Computed values

Pb4Sn2SeSTe4 (Cm) was studied in hybrid DFT (HSE06) (remark: doubtful: it includes the strain energy of another functional's geometry), where its mixing enthalpy with respect to P3m1 Pb2SnSeTe2 and P3m1 Pb2SnSTe2 equals 0.455 meV atom⁻¹.